* *NH₃ → *NH₂ + *H on Al₃Ta(110) (Al-terminated): r2SCAN+rVV10//rev-vdW-DF2 (remark: the same calculation in rev-vdW-DF2 missed its lab check) Ea from the adsorbed reactant 1.27 eV, transition-state level on the energy profile, with the gas-phase reactant as zero 0.31 eV